We ran r2SCAN on CaHgSr₃ (space group Cm) and found that its formation energy from the elements is -0.3 eV per atom.
We ran HSE06 on Hg₃SSe₂ (space group Cc) and found that its cell volume per atom is 28 Å3/atom.
We ran the Boltzmann equation for a metal (on r2SCAN's electron-phonon coupling, with PBEsol's spin-orbit correction) on Mg₅Tl₃ (space group Cmmm) and found that its electron mean free path λ at 300 K (r2SCAN, with any SOC correction) is 9.1 nm, its phonon contribution to the electrical resistivity at 300 K at the r2SCAN level, with any spin-orbit coupling (SOC) correction included is 16.36 uOhm cm, its electrical resistivity of a square nanowire 8 nm wide at 300 K (r2SCAN, with any SOC correction) is 32.4 uOhm cm, its electron mean free time in the Drude model at 300 K is 8.12 fs, its r2SCAN electrical resistivity anisotropy ratio (max/min, including any SOC correction) is 1.09 and its r2SCAN electron-phonon resistivity at 300 K in the lowest-resistivity direction, including any SOC correction is 15.89 uOhm cm.
We ran AMSET, without screening, in r2SCAN with spin-orbit coupling on MgSb₂ (space group I4₁22) (temperature: 600, carriers: electrons, doping: 19) and found that its μe (AMSET, 600 K) is 108 cm²/(V s), its thermoelectric power from AMSET for 10¹⁹ electrons/cm³ at 600 K is -377 uV/K and its n-type PF_max at 600 K calculated with AMSET is 42.3 μW/(cm K²).
When B₃O₆Sm (space group C2/c) is calculated with r2SCAN, the ρ_calc is 4.68 g/cc and the formation energy ΔEcp relative to the most competing phases is 17 meV/atom.
We ran r2SCAN on CaO₆SiTe (space group P312) and found that its electronic part of the relative permittivity at the r²SCAN level is 3.22.
When B₂Fe₅ (space group Cmmm) is calculated with Meep, on r2SCAN+rVV10, the extinction ratio of the wire grid at 365 nm is 29.9 dB and the transmittance of the wire-grid polariser at a wavelength of 365 nm is 66 %.
We ran r2SCAN, with independent particles on B2 PtSc (space group Pm3̄m) (gap: HSE06, wavelength: 193, period: 100, width: 30, height: 150) and found that its film RI at 193 nm is 1.60 and its Im(ñ) of the film at 193 nm is 2.70.